Calculated properties

Within OFR2, orthorhombic Ti$_2$CoNiSi$_2$ (Pmc2$_1$) (remark: doubtful: it includes the strain energy of another functional's geometry) is found to have an energy of mixing from TiCoSi and TiNiSi in the Pnma structure of 9.139 meV/atom. Within OFR2, monoclinic Ti$_4$Co$_3$NiSi$_4$ (Pm) (remark: doubtful: it includes the strain energy of another functional's geometry) is found to have an energy of mixing from TiCoSi and TiNiSi in the Pnma structure of 6.028 meV/atom.